PBE run on PdAu2In3 [R3m], at 4 GPa finished: density of states within about 0.2 eV of the Fermi level = 0.399 states/eV per atom
PBEsol run on ClPSc2 [No. 69], at 3 GPa finished: density of states within about 0.2 eV of the Fermi level = 0.609 states/eV per atom
PBE run on Mo2N5Ti2Zr [No. 12], -1% biaxial strain in the (001) plane finished: density of states within about 0.2 eV of the Fermi level = 0.456 states/eV per atom, energy relative to the unstrained cell = 3.964 meV/atom, mean in-plane stress, positive in tension = -6.005 GPa
PBEsol run on MoS6TaW, two-dimensional structure, +1.2% biaxial strain in its plane finished: density of states within about 0.2 eV of the Fermi level = 0.293 states/eV per atom, energy relative to the unstrained cell = 4.515 meV/atom, mean in-plane stress, positive in tension = 1.953 N/m
PBEsol+SOC run on hexagonal B2Re, -1% uniaxial strain along [1-100] finished: density of states within about 0.2 eV of the Fermi level = 0.221 states/eV per atom
r2SCAN run on Hg3PSb [No. 25] finished: density of states within about 0.2 eV of the Fermi level = 0.311 states/eV per atom
PBE run on CuFeSe2 [No. 156], +1.5% biaxial strain in the (0001) plane finished: density of states within about 0.2 eV of the Fermi level = 1.070 states/eV per atom, mean Fermi velocity = 1.813 10⁵ m/s, spin polarisation near the Fermi level = -39.13 %, largest spin moment on one atom = 3.235 μB, energy relative to the unstrained cell = 2.347 meV/atom, mean in-plane stress, positive in tension = 1.111 GPa
r2SCAN run on WRuN2 [P63/mmc] finished: density of states within about 0.2 eV of the Fermi level = 0.726 states/eV per atom
PBEsol run on CoNiPtSi6 [No. 156], at 4.5 GPa finished: density of states within about 0.2 eV of the Fermi level = 0.171 states/eV per atom
PBE run on PtS2Se2Ta [No. 164], -0.5% biaxial strain in the (0001) plane finished: density of states within about 0.2 eV of the Fermi level = 0.334 states/eV per atom
r2SCAN run on Hf3N4Ti [No. 221], +1.5% biaxial strain in the (001) plane finished: density of states within about 0.2 eV of the Fermi level = 0.385 states/eV per atom, energy relative to the unstrained cell = 9.075 meV/atom, mean in-plane stress, positive in tension = 8.854 GPa
PBE run on CHf2Mo3N3Si [No. 44] finished: density of states within about 0.2 eV of the Fermi level = 0.369 states/eV per atom
WC run on TaP [P-6m2] finished: density of states within about 0.2 eV of the Fermi level = 0.152 states/eV per atom, mean Fermi velocity = 4.021 10⁵ m/s
LDA run on FeNi [No. 12], -1.5% biaxial strain in the (100) plane finished: density of states within about 0.2 eV of the Fermi level = 0.903 states/eV per atom, mean Fermi velocity = 2.904 10⁵ m/s, spin polarisation near the Fermi level = -60.44 %, largest spin moment on one atom = 2.593 μB [experiment: unstrained Fe0.5Ni0.5 (alloy, Fm-3m): ordered moment = 2.6 μB (for Fe, neutron diffraction and magnetometry)]
rev-vdW-DF2 run on CrS2 [P-3m1], -2.4% uniaxial strain along [1-100] finished: density of states within about 0.2 eV of the Fermi level = 0.678 states/eV per atom, mean Fermi velocity = 2.583 10⁵ m/s, spin polarisation near the Fermi level = 85.80 %, largest spin moment on one atom = 2.273 μB, energy relative to the unstrained cell = 3.805 meV/atom, uniaxial stress, positive in tension = -2.882 GPa
LDA run on MoSe4Ti [No. 187], +2% uniaxial strain along [0001], other dimensions held (remark: doubtful) finished: density of states within about 0.2 eV of the Fermi level = 0.222 states/eV per atom
PBEsol run on FeMn [No. 221] finished: density of states within about 0.2 eV of the Fermi level = 1.073 states/eV per atom, mean Fermi velocity = 3.189 10⁵ m/s, spin polarisation near the Fermi level = 54.29 %, largest spin moment on one atom = 1.603 μB
rVV10 run on CrSe2TaTe2 [No. 187] (remark: not the ground state) finished: density of states within about 0.2 eV of the Fermi level = 0.752 states/eV per atom, spin polarisation near the Fermi level = 39.06 %, largest spin moment on one atom = 2.143 μB
PBEsol run on zinc-blende GeSn (remark: doubtful) finished: density of states within about 0.2 eV of the Fermi level = 0.054 states/eV per atom
r2SCAN run on AgInSn2 [P-6m2], -2% uniaxial strain along [11-20] finished: density of states within about 0.2 eV of the Fermi level = 0.431 states/eV per atom, energy relative to the unstrained cell = 0.869 meV/atom, uniaxial stress, positive in tension = -0.214 GPa
PBEsol run on Al2RbZn2 [No. 139] finished: density of states within about 0.2 eV of the Fermi level = 0.528 states/eV per atom
LDA (VWN) run on Ta2N [P63/mmc], on the lattice of Re2N finished: density of states within about 0.2 eV of the Fermi level = 0.446 states/eV per atom
r2SCAN run on Se2Ti, two-dimensional structure, +1% biaxial strain in its plane finished: density of states within about 0.2 eV of the Fermi level = 0.145 states/eV per atom, energy relative to the unstrained cell = 0.934 meV/atom, mean in-plane stress, positive in tension = 0.831 N/m
r2SCAN run on Pd [No. 225] finished: density of states within about 0.2 eV of the Fermi level = 2.026 states/eV per atom, mean Fermi velocity = 2.971 10⁵ m/s